Computed values

Calculations on monoclinic GeSi2O6 (C2/c) with HSE06 hybrid DFT yield a theoretical minimum direct band gap of 5.85 eV.

With HSE06 hybrid DFT, we obtain for cubic FrPaS3 (Pm-3m) a theoretical minimum direct band gap of 2.08 eV.

Calculations on monoclinic Mg8WO4(SO4)7 (Cm) with r2SCAN0 yield a theoretical minimum direct band gap of 3.19 eV, a ρ of 3.42 g/cm3 and a decomposition energy (negative if stable) of 187 meV per atom.

Calculations on tetragonal mercury difluoride (P42/mnm) with HSE06 hybrid DFT yield a theoretical minimum direct band gap of 2.79 eV.